{"formula": "Li2PRbS2Se2", "sg": "Fmm2, no. 42", "xc": "TPSSh", "remark": "doubtful: it includes the strain energy of another functional's geometry", "energy of mixing from Li2RbPS4 and Li2RbPSe4 in the I-42m structure [meV/atom]": 3.990}